Calculated properties

We ran GGA-PBEsol on ScNbCr4 (F-43m, no. 216) and found that its volume is 13.8 Å³/atom.